crystal & space group & system & theory & result \\
\hline
Mg2CdHgTe4 & P3m1 & In substituting for Hg, 1 in 4 & r²SCAN & cell parameter a 4.632 Å; c lattice constant 15.07 Å; doped-site bond distance d$_{avg}$, averaged over the 4 nearest neighbours 2.915 Å; change in cell volume per atom 1.113 % \\
Cs$_{16}$SeCl$_{11}$Br$_4$ & C2/m & - & HSE & cell parameter a 17.39 Å; b lattice parameter 20.27 Å; c lattice constant 10.08 Å \\
Fe$_2$Co$_{19}$Pd$_9$ & P31m & close pair & r²SCAN & cell parameter a 4.526 Å; c lattice constant 20.77 Å; shortest Fe–Fe distance 2.613 Å \\
Ti$_2$TaGe & P4/mmm & indium substitutional on germanium, 1 in 8 & r²SCAN & cell parameter a 3.347 Å; c lattice constant 5.919 Å; doped-site bond distance d$_{avg}$, averaged over the 10 nearest neighbours 2.866 Å; change in cell volume per atom 1.451 % \\
Ag$_2$ZnSiO$_4$ & Pc & gold substitutional on zinc, 1 in 4 & HSE & cell parameter a 5.612 Å; b lattice parameter 5.556 Å; c lattice constant 8.842 Å; change in cell volume per atom 1.911 % \\
A15 Nb$_3$Ge & - & scandium substitutional on niobium, 4.17% Sc & r²SCAN & cell parameter a 5.159 Å; doped-site bond distance d$_{avg}$, averaged over the 14 nearest neighbours 3.037 Å; change in cell volume per atom 0.658 % \\
Ca2PdCuAl4 & Amm2 & - & r²SCAN & cell parameter a 7.178 Å; b lattice parameter 4.160 Å; c lattice constant 10.47 Å; mass per unit volume 3.803 g/cm3; average nearest-neighbor distance 2.614 Å; minimum interatomic distance 2.488 Å \\
ZrMoSi$_4$C$_6$ & Pmm2 & - & r²SCAN & cell parameter a 3.159 Å; b lattice parameter 3.183 Å; c lattice constant 13.95 Å \\